Calculated properties

compound & space group & case & functional & calculated band gap [eV] \\
\hline
orthorhombic ordered Ge$_{1.5}$Si$_{1.5}$C & No. 25 & -3.6% uniaxial deformation along [001] & GFN1-xTB (tight binding) & 0.26 \\
monoclinic Au$_2$AgCu$_2$Sn$_2$ & No. 12 & - & HSE06 & 0.00 \\